Computed values

Within r²SCAN+rVV10, KIn$_{3}$Cl$_{4}$ in P2/c is found to have a calculated electronic band gap of 2.00 eV. Within r2SCAN meta-GGA, Sr$_{3}$SiO$_{5}$ (tristrontium silicate) in P4/ncc is found to have a slope of E$_{g}$ versus pressure of 81.5 meV/GPa, a calculated band-gap deformation potential dE_g/d ln V of -4.80 eV, a calculated V(∂E$_{g}$^dir/∂V) of -4.85 eV and a hydrostatic bulk modulus of 58.9 GPa. La$_{7}$C$_{2}$Bi$_{3}$ in Cmmm was studied in r²SCAN+rVV10, where its Drude plasma frequency equals 2.90 eV, its Fermi velocity v$_{F}$ (rms) equals 3.94 ×10⁵ m/s, its ρλ equals 24.1 ×10⁻¹⁶ Ω m², its smallest intraband plasma frequency equals 1.24 eV, its maximum plasma frequency equals 3.46 eV and its figure of merit ρλ along the optimal transport axis equals 17.0 ×10⁻¹⁶ Ω m². Within r2SCAN meta-GGA, TiWP2 in P-3m1 is found to have a N(E$_{F}$) with SOC of 0.37 per eV per atom and a cohesive energy with SOC of 5.55 eV/atom. RhPd$_{5}$In$_{2}$ in Pbam was studied in r2SCAN meta-GGA, where its average volume per atom equals 15.8 Å³ per atom. Within r²SCAN+rVV10, Rb$_{3}$Re$_{2}$NCl$_{10}$ in I4/mmm is found to have a per-atom electron population of the occupied Cl(3p) states of 5.5 and a Cl 3p-band center vs. VBM (occupied states) of -2.40 eV. Zr$_{7}$As$_{4}$ in C2/m was studied in r2SCAN meta-GGA, where its single-crystal elastic constant C46 equals 7.5 GPa. TaIr5Al4 in P4/mmm was studied in r2SCAN meta-GGA, where its Drude plasma frequency equals 5.29 eV, its Fermi velocity v$_{F}$ (rms) equals 9.20 ×10⁵ m/s, its ρλ equals 16.9 ×10⁻¹⁶ Ω m², its smallest intraband plasma frequency equals 5.03 eV, its maximum plasma frequency equals 5.41 eV and its figure of merit ρλ along the optimal transport axis equals 15.5 ×10⁻¹⁶ Ω m². Pd$_{2}$Pt$_{3}$B$_{2}$ in C2/m was studied in r2SCAN meta-GGA, where its real part of the dielectric constant at a wavelength of 633 nm equals -4.4 and its imaginary relative permittivity (2nk) at 633 nm equals 16. Within r2SCAN meta-GGA, Ti4Al3 in P6/mmm is found to have a ρλ product along the least favorable axis of 21.1 ×10⁻¹⁶ Ω m². LaHf2Ni9 in R-3m was studied in r2SCAN meta-GGA, where its per-atom electron population of the occupied Ni(3d) states equals 8.8 and its centre of gravity of the occupied Ni 3d states with respect to the Fermi energy equals -1.98 eV. Within r²SCAN+rVV10, Sr6SbAs2I3 in C2/m is found to have a calculated minimum direct energy gap of 1.73 eV and a calculated electronic band gap E$_{g}$ with SOC included of 1.48 eV. Within r²SCAN+rVV10, ZnBeTe$_{2}$ in R3m is found to have a per-atom electron population of the occupied Zn(3d) states of 10, a Zn 3d-band center vs. VBM (occupied states) of -7.05 eV, a per-atom electron population of the occupied Te(5s) states of 1.6, a Te 5s-band center vs. VBM (occupied states) of -11.38 eV, a per-atom electron population of the occupied Te(5p) states of 4.6 and a Te 5p-band center vs. VBM (occupied states) of -2.79 eV. Within HSE06 hybrid DFT, PuSbCl$_{6}$ in R-3 is found to have a calculated electronic band gap of 2.94 eV. CaCu$_{2}$Ga$_{3}$ in P6/mmm was studied in r2SCAN meta-GGA, where its principal component of the electric field gradient at the calcium site equals 1.71 ×10²¹ V/m², its η of the EFG at Ca equals 0.00, its magnitude of e²qQ/h at the Ca site equals 1.69 MHz, its highest zero-field quadrupole resonance frequency of the Ca nuclei equals 0.361 MHz, its principal component of the electric field gradient at the copper site equals -0.33 ×10²¹ V/m² and its η of the EFG at Cu equals 0.00. Within HSE06 hybrid DFT, RbAuBi2 in P2/m is found to have a calculated electronic band gap of 0.00 eV. Within r2SCAN meta-GGA, Mn$_{2}$Zn in I4/mmm is found to have a mean Bader charge on manganese atoms of 0.23 e and a mean Bader charge on zinc atoms of -0.45 e. BaPdH$_{2}$Cl$_{8}$ in P-1 was studied in r²SCAN+rVV10, where its electron effective mass m$_{n}$* (density of states) equals 10 m₀, its electron effective density of states (Nc) at 300 K equals 8.3e+20 cm^-3, its ΔE to next CB equals 0.14 eV, its hole effective mass equals 7.2 m₀, its m$_{dh}$* equals 8.4 m₀ and its effective density of states for holes at T = 300 K equals 6.1e+20 cm^-3. Within r2SCAN meta-GGA, the 119Sn Mössbauer spectrum of Nb5Ga2Sn in Fmmm is found to have a δ$_{IS}$ (Sn, rel. to CaSnO$_{3}$ or SnO$_{2}$) of 1.56 mm/s, a Sn quadrupole splitting of -0.68 mm/s, a principal component of the electric field gradient at the tin site of 8.24 ×10²¹ V/m² and a η of the EFG at Sn of 0.01. PrCoC$_{2}$ in Cc was studied in r2SCAN meta-GGA, where its single-crystal elastic constant C46 equals 4.6 GPa. Within r²SCAN+rVV10, Sr$_{2}$AgTe$_{3}$ in Cmcm is found to have an ε″ (interband, 3 eV) of 0.55 and an ε″ (interband, 5 eV) of 7.9. Within r2SCAN meta-GGA, La$_{3}$Ni$_{2}$Al$_{2}$ in Pbcm is found to have a mean Bader basin volume V$_{Bader}$ of La of 25.0 Å^3, a mean Bader basin volume V$_{Bader}$ of Ni of 22.2 Å^3 and a mean Bader basin volume V$_{Bader}$ of Al of 21.0 Å^3. Within r²SCAN+U shifted to the HSE06 gap, NiVSbO$_{6}$ in P-31c is found to have a n$_{o}$(589 nm) of 2.76 and a n (E ∥ c, λ = 589 nm) of 2.64. Within r2SCAN meta-GGA, Ba2Ga3Ge5 in P-4m2 is found to have a modulus of rigidity of 26.4 GPa, an E of 68.1 GPa, a Poisson ratio (ν) of 0.29, a ρ of 6.07 g/cc, a hydrostatic bulk modulus of 54.4 GPa and an elastic anisotropy index Aᵁ of 0.65. Within r2SCAN meta-GGA, Mg$_{8}$InGa$_{5}$ in I-4 is found to have a per-atom electron population of the occupied In(5s) states of 1.7, a centre of gravity of the occupied In 5s states with respect to the Fermi energy of -5.23 eV, a per-atom electron population of the occupied In(5p) states of 2.7, a centre of gravity of the occupied In 5p states with respect to the Fermi energy of -2.31 eV, a per-atom electron population of the occupied Ga(4s) states of 1.7 and a centre of gravity of the occupied Ga 4s states with respect to the Fermi energy of -6.00 eV. ThRuIn in C2/m was studied in r2SCAN meta-GGA, where its Th 6d projected DOS at the Fermi level (states/eV per Th atom) equals 0.28, its Th 5f projected DOS at the Fermi level (states/eV per Th atom) equals 0.13, its Ru 4d projected DOS at the Fermi level (states/eV per Ru atom) equals 0.45, its In 5s projected DOS at the Fermi level (states/eV per In atom) equals 0.039 and its In 5p projected DOS at the Fermi level (states/eV per In atom) equals 0.28. Within r2SCAN meta-GGA, AuSnF in C2 is found to have a color coordinate L* of 78, a color coordinate a* of -2, a b* coordinate in CIELAB colour space of 6 and a C* of 6. V$_{6}$MoFe$_{5}$ in Immm was studied in r2SCAN meta-GGA, where its total magnetic moment per atom equals 0.30 μB per atom. Within r2SCAN meta-GGA, Mg$_{3}$ZnIn in C2/m is found to have a per-atom electron population of the occupied Zn(3d) states of 10, a centre of gravity of the occupied Zn 3d states with respect to the Fermi energy of -7.65 eV, a per-atom electron population of the occupied In(5s) states of 1.5, a centre of gravity of the occupied In 5s states with respect to the Fermi energy of -5.38 eV, a per-atom electron population of the occupied In(5p) states of 3.0 and a centre of gravity of the occupied In 5p states with respect to the Fermi energy of -2.94 eV. Ca$_{2}$AgGe$_{3}$ in Fmmm was studied in r2SCAN meta-GGA, where its average volume per atom equals 22.8 Å³ per atom. Within r²SCAN+rVV10, C$_{10}$H$_{11}$NO$_{3}$S in P-1 is found to have a calculated minimum direct energy gap of 2.75 eV. Within r2SCAN meta-GGA, Y$_{3}$Pt$_{4}$Ga$_{4}$ in Immm is found to have an unscreened Drude ħω_p of 4.05 eV, an unscreened plasma energy (minimum over polarisation directions) of 3.48 eV, an energy of the lowest-lying plasmon of 14.27 eV, a −ε$_{1}$/ε$_{2}$ at 633 nm of 0.31, a solar absorptance α$_{s}$ (opaque) of 39 % and a light transmittance τ$_{v}$ of a 10 nm layer of 33 %.